{"compound": "orthorhombic Ba2SrCaS4", "space_group": "Cmmm", "method": "evGW0@r2SCAN", "calculated band gap [eV]": 4.03}
{"compound": "triclinic NaInP2Se3S3", "space_group": "P1", "system": "in the NaAlP2Se3S3 lattice", "method": "r2SCAN+D3(BJ)", "calculated band gap [eV]": 1.99}
{"compound": "AlB2-type magnesium diboride", "space_group": "P6/mmm", "system": "applied [1-100]–[11-20] shear of +1.5%", "method": "r²SCAN", "remark": "without LO-TO splitting", "highest zone-center phonon frequency [cm-1]": 709}
{"compound": "trigonal CsNaMg2Sb2", "space_group": "P-3m1", "method": "GGA-PBEsol", "bulk modulus [GPa]": 24}
{"compound": "Cd3ZnSe4", "space_group": "P3m1", "method": "HISS", "volume [Å³/atom]": 27.0}
{"compound": "HfCuGe", "space_group": "P4/nmm", "method": "r²SCAN", "resistivity from phonons at 300 K (in the basal plane) [μΩ cm]": 11.59, "resistivity from phonons at 300 K (along c) [μΩ cm]": 12.84, "electron-phonon coupling constant λ": 0.246, "electrons' mean free path at 300 K [nm]": 12.34}
{"compound": "orthorhombic Cr2InB2", "space_group": "Cmmm", "system": "ε_[010] = +3%, uniaxial", "method": "r²SCAN", "longest distance from In to its first shell of neighbours [Å]": 2.934, "mean transverse strain [%]": -0.649}
{"compound": "monoclinic LiYCl4", "space_group": "C2/m", "method": "PET-OMat-S+D3(BJ) (machine-learned potential)", "remark": "without LO-TO splitting", "highest zone-center phonon frequency [cm-1]": 309}
{"compound": "3R-tungsten disulfide", "space_group": "R3m", "system": "ε_[1-100] = -0.8%, uniaxial", "method": "r2SCAN+D3(BJ)", "energy relative to the unstrained cell [meV/atom]": 0.879, "uniaxial stress, positive in tension [GPa]": -1.968}
{"compound": "triclinic CuAgGeS2Te", "space_group": "P1", "method": "HSE06", "remark": "doubtful: it includes the strain energy of another functional's geometry", "energy of mixing from Ag2GeS2Te and Cu2GeS2Te in the Imm2 structure [meV/atom]": -0.923}
{"compound": "AgInS2", "space_group": "C2/m", "method": "GW (G0W0@HSE06)", "calculated band gap [eV]": 2.31, "experimental value": "AgInS2 (chalcopyrite, I-42d): band gap 1.9 eV (direct, at unspecified low temperature, electroreflectance)"}
{"compound": "InGa2N3", "space_group": "Imm2", "system": "at 7.5 GPa", "method": "TM", "volume [Å³/atom]": 12.2}
{"compound": "tetragonal NbV2Rh3", "space_group": "P4/mmm", "method": "GGA-PBEsol", "elastic constant C33 [GPa]": 395.4, "elastic constant C44 [GPa]": 129.4, "Drude plasma energy (mean over directions) [eV]": 6.554, "Drude plasma energy (in the basal plane) [eV]": 6.874, "Drude plasma energy (along c) [eV]": 5.860, "resistivity times mean free path, ρλ (mean over directions) [10⁻¹⁶ Ω m²]": 5.918}
{"compound": "zinc blende cadmium telluride", "system": "under biaxial strain of -1% in the (111) plane", "method": "vdW-DF2", "remark": "doubtful: the gap is so narrow that the bands may be crossed or inverted", "calculated smallest direct gap [eV]": 0.091, "experimental value": "unstrained CdTe (F-43m): band gap 1.47 eV (300 K)"}
{"compound": "orthorhombic Zn3Se2Te", "space_group": "Imm2", "method": "AM05", "remark": "doubtful: it includes the strain energy of another functional's geometry", "formation energy [eV/atom]": -0.57}
{"compound": "rhombohedral Ti2GaC", "space_group": "R3m", "method": "PET-OMat-S (machine-learned potential)", "formation energy [eV/atom]": -0.76}
{"compound": "orthorhombic Rh2CuTi3", "space_group": "Cmmm", "method": "HSE06", "formation energy [eV/atom]": -0.64}
{"compound": "tetragonal Rh3Al2In", "space_group": "P4/mmm", "method": "GGA-PBEsol", "elastic constant C33 [GPa]": 273.0, "elastic constant C44 [GPa]": 100.6, "Drude plasma energy (mean over directions) [eV]": 4.968, "Drude plasma energy (in the basal plane) [eV]": 4.779, "Drude plasma energy (along c) [eV]": 5.325, "resistivity times mean free path, ρλ (mean over directions) [10⁻¹⁶ Ω m²]": 15.19}
{"compound": "Ti2InN", "space_group": "R-3m", "system": "on the lattice of Hf2InN", "method": "GGA-PBEsol", "lowest optical phonon at the zone centre (negative if imaginary) [cm⁻¹]": 68.37}
{"compound": "hexagonal ZrAuIn", "space_group": "P63mc", "method": "SevenNet-l3i5 (machine-learned potential)", "elastic constant C44 [GPa]": 31.15, "Poisson's ratio (Hill average)": 0.369, "longitudinal speed of sound in a polycrystal [km/s]": 3.261, "transverse speed of sound in a polycrystal [km/s]": 1.488, "elastic Debye temperature [K]": 179.3}
{"compound": "orthorhombic HfGaAl", "space_group": "Imma", "method": "SG4", "calculated band gap [eV]": 0.00}
{"compound": "triclinic HgSc2SeTe3", "space_group": "P1", "method": "LDA", "calculated band gap [eV]": 0.95}
{"compound": "tetragonal InAsS4", "space_group": "I-4", "method": "r²SCAN", "hole mass (harmonic mean over directions) [m_e]": 0.972}
{"compound": "tetragonal HfMo2VC4", "space_group": "I4/mmm", "system": "in the HfNb2VC4 lattice", "method": "r²SCAN", "mean distance to the nearest neighbour [Å]": 2.197, "mean distance from the Mo site to its 6 nearest neighbours [Å]": 2.227}
{"compound": "cubic MgYCuZn", "space_group": "F-43m", "system": "in the MgScCuZn lattice", "method": "GGA-PBEsol", "lowest optical phonon at the zone centre (negative if imaginary) [cm⁻¹]": 127.7}
{"compound": "orthorhombic HfTiW", "space_group": "Imma", "method": "GGA-PBEsol", "volume [Å³/atom]": 17.8}
{"compound": "cubic Mg3ZnO", "space_group": "Pm-3m", "method": "SevenNet-0 (machine-learned potential)", "volume [Å³/atom]": 15.2}
{"compound": "rhombohedral InGeTe2", "space_group": "R-3m", "system": "ε_[1-100] = -0.5%, uniaxial", "method": "LDA", "lowest optical phonon at the zone centre (negative if imaginary) [cm⁻¹]": 62.57}
{"compound": "wurtzite beryllium telluride", "system": "under biaxial strain of +0.75% in the (11-20) plane", "method": "r²SCAN", "lowest optical phonon at the zone centre (negative if imaginary) [cm⁻¹]": 70.09, "mean lattice thermal conductivity at 300 K [W/(m K)]": 57.81, "lattice thermal conductivity across the c axis at 300 K [W/(m K)]": 58.22, "lattice thermal conductivity along the c axis at 300 K [W/(m K)]": 57.01, "mean lattice thermal conductivity at 300 K with a single isotope of each element [W/(m K)]": 111.4}
{"compound": "monoclinic C2HgN2S2", "space_group": "C2/m", "system": "external pressure of 1.5 GPa", "method": "rVV10", "lowest optical phonon at the zone centre (negative if imaginary) [cm⁻¹]": 34.26}
{"compound": "orthorhombic Ti2MoNi", "space_group": "Cmmm", "method": "GGA-PBEsol", "volume [Å³/atom]": 14.3}
{"compound": "MoNi2Cu", "space_group": "P4/mmm", "system": "on the lattice of MoPt2Cu", "method": "r²SCAN", "density of states within about 0.2 eV of the Fermi level [states/eV per atom]": 0.770, "Drude plasma energy (mean over directions) [eV]": 4.870, "Drude plasma energy (in the basal plane) [eV]": 4.995, "Drude plasma energy (along c) [eV]": 4.608, "resistivity times mean free path, ρλ (mean over directions) [10⁻¹⁶ Ω m²]": 10.16, "resistivity times mean free path, ρλ (in the basal plane) [10⁻¹⁶ Ω m²]": 9.763}